Computed values

Within DFT (r2SCAN), antipolar Pbca-ZrO2 with 6.25% of the host cations replaced by silver and 4.69% of the oxygen sites left vacant to compensate (zero stress, one Zr30Ag2O61 special quasirandom structure (SQS)) (remark: not checked against measurements) is found to have an energy above the monoclinic phase of 35.9 meV per formula unit.